Crystal; Case; Functional; Shortest B–Mo interatomic distance [Å]; Boron solute charge by Bader partitioning [e]; Normal expansion relative to the clean grain boundary [Å]
B solute at the Σ9 (221)[1-10] STGB in bcc Mo; interstitial, 1.12 solute atoms per nm²; r2SCAN meta-GGA; 2.21; -0.91; 0.06